Calculations on the reaction OH* + pyrrole → NC4H4* + H2O on a-SiO2 (4.1 OH/nm²) (1.45 nm² cell, gas at 10 Pa) with transition-state theory on optB88-vdW//r²SCAN+rVV10 (remark: r2SCAN+rVV10 missed its lab check on sticking probabilities; an approximate top, which may be no true saddle; one patch of a glass that a learned potential made; the adsorbed and transition states count from slightly different forms of the surface; the slab has a lower form) yield a k_B T² d ln k/dT for the reaction from the adsorbed state at 250 °C of 1.61 eV and a log k (base 10, k in s⁻¹) for the surface reaction from the adsorbed state at 250 °C of -3.9.

Calculations on the reaction N-H* + Si2H6 → N-SiH2(SiH3)* + H2 on amorphous Si3N4 with 4.3 NH2 and 4.3 NH per 100 Å² of surface (1.16 nm² cell, gas at 10 Pa) with transition-state theory on rev-vdW-DF2//r²SCAN+rVV10 (remark: this method missed its lab check on sticking probabilities; a lower path may exist; its edge-sharing tetrahedra may be unusually reactive; one patch of a glass that a learned potential made; the slab has a lower form) yield a k_B T² d ln k/dT for the reaction from the adsorbed state at 250 °C of 1.21 eV, a log k (base 10, k in s⁻¹) for the surface reaction from the adsorbed state at 250 °C of -0.2, a log10 of the reverse rate constant in s⁻¹ at 250 °C of -5.3 and a log10 of the reaction probability per surface collision at 250 °C of -12.8.

Calculations on the reaction O-H* + MoOCl4 → O-MoOCl3* + HCl at a full inhibitor layer of (dimethylamino)trimethylsilane (bound by SiMe3(NMe2) + H* → SiC3H9* + C2H7N; 2.7 per nm²), less one molecule per cell, on a-Al2O3 (7.2 OH/nm²) (1.11 nm² cell, gas at 10 Pa) with transition-state theory on rev-vdW-DF2//r²SCAN+rVV10 (remark: not checked against measurements; one patch of a glass that a learned potential made; the slab has a lower form; with estimated vibrations) yield a k_B T² d ln k/dT for the reaction from the adsorbed state at 400 °C of 0.07 eV, a log k (base 10, k in s⁻¹) for the surface reaction from the adsorbed state at 400 °C of 11.6, a log10 of the reverse rate constant in s⁻¹ at 400 °C of 6.7 and a log10 of the reaction probability per surface collision at 400 °C of -0.6.